{"compound": "monoclinic (P21/c) ZrO2 with Al on 3.12% of the cation sites, Gd on 3.12% of the cation sites and compensating vacancies on 1.56% of the O sites", "system": "stress-free, one quasi-random Zr30AlGdO63 cell", "method": "HSE06", "mean static permittivity (at fixed strain)": 19.4, "lowest principal static permittivity (at fixed strain)": 16.8, "middle principal static permittivity (at fixed strain)": 20.2, "highest principal static permittivity (at fixed strain)": 21.1}
{"compound": "gas-phase reaction Y(guan)3 → Y(guan)2 + guan", "system": "guan: N,N'-diisopropyl-2-dimethylamidoguanidinato", "method": "PBE0-D3(BJ)", "remark": "not checked against measurements; the functionals disagree widely", "bond dissociation enthalpy at 298 K [kJ/mol]": 482.2, "reaction entropy at 298 K and 1 bar [J/(mol K)]": 254}
{"compound": "β-Si3N4(0001) with 6.0 F and 6.0 NH per nm²", "system": "recoil ejection of NH from the surface, kick 50° from the outward normal at a random open azimuth to the group NH as a whole, which has 2 N-Si bonds to the surface and whose N lies 1.32 Å below the highest atom, 1.50 nm² cell at 0 K, one trajectory after a recoil of 11.63 eV", "method": "r2SCAN molecular dynamics", "force pulling the NH back (at 7.16 fs) [eV/Å]": 7.19, "force pulling the NH back (at 19.71 fs) [eV/Å]": 2.11, "force pulling the NH back (at 43.71 fs) [eV/Å]": -0.50, "force pulling the NH back (at 64.84 fs) [eV/Å]": -0.76, "force pulling the NH back (at 80.56 fs) [eV/Å]": -0.69, "force pulling the NH back (at 94.06 fs) [eV/Å]": -0.17}
{"compound": "Si(100)-(2×1):H with one H per dimer atom", "system": "reaction GeCl4 → GeCl3* + Cl*, surface cell area 1.18 nm²", "method": "HSE06-D3(BJ)//r2SCAN+rVV10", "remark": "not checked against measurements", "reaction energy (from the separated reactants to the adsorbed products) [eV]": -1.07}
{"compound": "gas-phase reaction InMe2(OCH2CF3) → InMe2 + OCH2CF3", "method": "ωB97M(2)//PBE0-D3(BJ)", "remark": "not checked against measurements", "bond dissociation enthalpy at 298 K [kJ/mol]": 368.0}
{"compound": "reaction Ru(tmm)(CO)3* → Ru(tmm)(CO)2* + CO* on Al-terminated RuAl(100)", "system": "tmm: trimethylenemethane", "method": "optB88-vdW//rev-vdW-DF2", "remark": "the same calculation in rev-vdW-DF2 missed its lab check; DFT didn't follow the whole path", "activation barrier from the adsorbed reactant [eV]": 0.46, "energy of the transition state relative to the gas-phase reactant [eV]": -1.25}
{"compound": "O (interstitial) at the (111) Al₃Sc // (0001) Ti coincidence interface", "system": "one impurity atom per 0.87 nm², near-coincidence match of 1:4 surface cells, in-plane rotation 0°, misfit accommodated by straining the titanium -1.6% and -1.6%", "method": "PBEsol", "remark": "not checked against measurements; an idealized interface, with no sites tried inside the Ti", "segregation energy from an interstitial site in bulk Al3Sc (negative if bound) (most stable site) [eV]": -1.61}
{"compound": "the reaction CHCHCHCC* → C2H2* + CHCC* on Si-terminated NbSi2(10-12)", "method": "RPBE//rev-vdW-DF2", "remark": "the barrier may be far too high, as the path may not begin at the reactant's lowest pose", "activation barrier from the adsorbed reactant [eV]": 1.63}
{"compound": "anatase TiO2 with 4 Ga for Ti and 2 O vacancies in 8 formula units", "system": "lowest arrangement found, stress-free, space group P1", "method": "HSE06 on r2SCAN+rVV10 geometries", "remark": "not checked against measurements; the anatase cell is probably only metastable; the anatase cell is partly reconstructed", "calculated band gap [eV]": 4.59}
{"compound": "a-InGaO (In:Ga = 1:1)", "system": "O atom (bonded to 3 In and 1 Ga; 3.10 Å from the defect) at an O vacancy holding one H (charge +1; as H on metal; the missing O was bonded to 2 In and 2 Ga; nearest metals In at 2.2 Å, Ga at 2.4 Å, Ga at 2.4 Å, In at 2.8 Å and Ga at 3.4 Å)", "method": "r2SCAN", "remark": "such values missed their lab check; a learned potential made the glass", "quadrupole coupling C_Q of ¹⁷O [MHz]": -2.93, "field-gradient asymmetry η": 0.77}
{"compound": "SiMeCl3 adsorbed on bare Ru(0001)", "system": "coverage 0.99 per nm², reacted: split into SiCH3Cl2 (on Ru) and Cl (on Ru), 1 Si-Cl bond opened", "method": "rev-vdW-DF2", "remark": "the same calculation in r2SCAN+rVV10 missed its lab check; other products may be lower", "reactive adsorption energy from the gas (negative if exothermic) [eV]": -2.84}
{"compound": "otherwise hydrogen-covered germanium (110) surface", "system": "reaction SiCl4(g) → SiCl3* + Cl* (dissociative adsorption) at two bonded surface atoms (bare Ge and bare Ge), 1.36 nm² supercell", "method": "rev-vdW-DF2//r2SCAN+rVV10", "remark": "not checked against measurements", "adsorption energy before reaction (negative if bound) [eV]": -0.33, "reaction energy (from the separated reactants to the product) [eV]": -1.19}
{"compound": "free-standing wurtzite (P6_3mc) GaN(0001) slab with 2 cation layers", "system": "2×2 in-plane cell, positive termination decorated with F⁻ and negative termination with H⁺, 3 of each per 35 Å²", "method": "HSE06 on r2SCAN+rVV10 geometries", "remark": "not checked against measurements; sensitive to the arrangement of H; the k-mesh can miss a band edge", "electron affinity (from the bulk band edge, polarization's positive face) [eV]": 4.69, "electron affinity (from the bulk band edge, polarization's negative face) [eV]": 1.70}
{"compound": "the reaction MoO2(NH)Br* → MoO2(HBr)N* on Mo/N-terminated β-Mo2N(001)", "method": "harmonic transition-state theory on RPBE//rev-vdW-DF2", "remark": "the program warned about an electronic state; a reactant or product has no intact minimum", "log10 of the forward rate constant in s⁻¹ (200 °C)": -7.3, "log10 of the forward rate constant in s⁻¹ (300 °C)": -3.6, "log10 of the forward rate constant in s⁻¹ (400 °C)": -1.0}
{"compound": "atomic F adsorbed on hydroxylated β-Ga2O3(010), with 5.8 terminal OH and 5.8 bridging OH per nm²", "system": "coverage 0.73 per nm²", "method": "HSE06-D3//r2SCAN+rVV10", "remark": "not checked against measurements; a bond of the surface opens", "adsorption energy (negative if bound) [eV]": -1.85, "adsorption energy (against half a free F2 molecule) [eV]": -1.08}
{"compound": "Si at the Rh(111)/TiN(111) coincidence interface with Ti-terminated TiN", "system": "one solute atom per 1.00 nm², with TiN strained -0.4% and -0.4% to fit a 16:13 surface-cell match at 13.9° rotation", "method": "PBEsol", "remark": "not checked against measurements; an idealized interface, with no sites tried inside the TiN", "segregation energy from a substitutional site in bulk Rh (negative if bound) (most stable site) [eV]": 0.00}